DFT results

[hybrid DFT (HSE06)] intermetallic ScNiIrSn (F-43m): maximum absolute local magnetic moment on Ni (atomic-sphere integration) = 0.96 μ_B
[hybrid DFT (HSE06)] Cu5O4(AsO4)2 (P-1): maximum absolute local magnetic moment on Cu (atomic-sphere integration) = 0.74 μ_B
[hybrid DFT (HSE06)] PdInIrO6 (palladium indium iridium oxide) (P-31c): maximum absolute local magnetic moment on Ir (atomic-sphere integration) = 0.88 μ_B, maximum absolute local magnetic moment on O (atomic-sphere integration) = 0.13 μ_B
[hybrid DFT (HSE06)] AgMnO3 (silver manganese oxide) (P-1): maximum absolute local magnetic moment on Mn (atomic-sphere integration) = 2.60 μ_B, maximum absolute local magnetic moment on Ag (atomic-sphere integration) = 0.46 μ_B, maximum absolute local magnetic moment on O (atomic-sphere integration) = 0.22 μ_B
[hybrid DFT (HSE06)] NiV3O8 (nickel vanadium oxide) (C2): maximum absolute local magnetic moment on Ni (atomic-sphere integration) = 1.67 μ_B, maximum absolute local magnetic moment on V (atomic-sphere integration) = 0.68 μ_B
[hybrid DFT (HSE06)] CeScCl5 (cerium scandium chloride) (P21/m): maximum absolute local magnetic moment on Ce (atomic-sphere integration) = 1.10 μ_B, maximum absolute local magnetic moment on Sc (atomic-sphere integration) = 0.39 μ_B
[hybrid DFT (HSE06)] Li8Mn2Pa2O11 (lithium manganese protactinium oxide) (P1): maximum absolute local magnetic moment on Mn (atomic-sphere integration) = 4.18 μ_B
[hybrid DFT (HSE06)] Cs3TiF6 (cesium titanium fluoride) (Immm): maximum absolute local magnetic moment on Ti (atomic-sphere integration) = 0.72 μ_B